DFT results

compound	space group	system	functional	result
ZrVSe₄	Pc	under biaxial strain of -2.4% in the (001) plane	DFT-PBEsol	lattice constant a 6.085 Å; lattice constant b 6.169 Å; lattice constant c 6.687 Å; density 6.139 g/cm³; mean distance to the nearest neighbour 2.500 Å; shortest distance from Se to its first shell of neighbours 2.383 Å
AlIn2GaO6	P-6m2	-	DFT-PBE	bulk modulus 175 GPa
GeHfN2	R-3m	-	optB88-vdW	energy of formation -0.9 eV/atom
ordered In₀.₆Al₀.₄As	Imm2	-	DFT-PBE	mean electron mass 0.04 m_e